Simulation summary

Within r2SCAN meta-GGA, a vanadium-for-Si substitution (site 2 of 2) in SiO2 in C2/c, monoclinic (1 in 18) is found to have a net μ_spin per cell of 1 Bohr magnetons and a largest atomic spin magnetic moment of 0.790 Bohr magnetons.
Within r2SCAN+SOC, Cd substituting for In (3-fold site) in In2S in R-3m (1 in 16) is found to have a substitution energy of -0.20 eV.
Within optB86b-vdW, W2TiSiC4 in P3m1, trigonal is found to have a DOS near EF (about ±0.2 eV) of 0.482 states/eV per atom.
Within HSE06 hybrid DFT, Ge2Sn3SiC6 in P1 (remark: doubtful: it includes the strain energy of another functional's geometry) is found to have a formation energy per atom of 0.80 eV per atom.
Within HSE12s, TiMoSi in P-62m, hexagonal is found to have a DOS near EF (about ±0.2 eV) of 0.630 states/eV per atom.
CaBi2O4(0 1 0) in Fdd2, orthorhombic (8.9 Å film) was studied in SOGGA, where its electron affinity equals 2.58 eV.
Within optB88-vdW, a Pd-for-Hf substitution in rock salt HfC (1 in 16) is found to have a DOS near EF (about ±0.4 eV) of 0.164 states/eV per atom.
Within HSE06 hybrid DFT, Bi substituting for Te (site 3 of 3) in CdZn3SeTe3 in R3m (1 in 12) (remark: doubtful: a missing or small moment may come from starting with too little spin, or none) is found to have a calculated widest band gap in the vicinity of the Fermi level of 1.080 eV, a calculated highest occupied to lowest unoccupied eigenvalue gap of 0.000 eV, a net μ_spin per cell of 0.000 Bohr magnetons and a largest atomic spin magnetic moment of 0.000 Bohr magnetons.
CdZn2S3 in Imm2 was studied in HSE06 hybrid DFT, where its cell volume per atom equals 21.6 Å³ per atom.
Within PET-MAD-S 1.6 (machine-learned potential), Hg substituting for Ag in Au6Ag2Zn3 in C2/m (1 in 6) (remark: doubtful: it relaxed to a cell whose proportions differ from the given one's by over 8%) is found to have a substitution energy of 0.34 eV.
Within DFT-LDA, ordered K0.5Li0.5CuCl2(0 0 1) in I222, orthorhombic (12.0 Å film) is found to have an electron affinity of 3.21 eV.
VW8(1 1 0) in I4/mmm, tetragonal (6.6 Å film) was studied in HSE06 hybrid DFT, where its workfunction equals 4.94 eV.